Calculations on trigonal NbGeC₂ in P3m1, no. 156 with r²SCAN yield a V/N of 13.2 Å³/atom.
With MACE-MPA-0 (machine-learned potential), we obtain for CoNi3PtGe in P3m1 a heat of formation of -0.09 eV/atom.